Computed values

With r2SCAN meta-GGA, we obtain for S bound to a monovacancy in Rh (space group Fm-3m, cubic) (S coordinated by 8 Rh) a S LVM energy (lowest of 3 modes, fixed host) of 20 meV, a ħω_2 of S in the frozen host (ω1 ≤ ω2 ≤ ω3) of 20 meV and a highest S vibrational frequency ħω in the rigid-lattice approximation of 26 meV.
With r2SCAN meta-GGA, we obtain for S trapped at a vacancy of Ni in NiSi (space group Pnma) (S next to 4 Si and 1 Ni) a S LVM energy (lowest of 3 modes, fixed host) of 27 meV, a ħω_2 of S in the frozen host (ω1 ≤ ω2 ≤ ω3) of 38 meV and a highest S vibrational frequency ħω in the rigid-lattice approximation of 42 meV.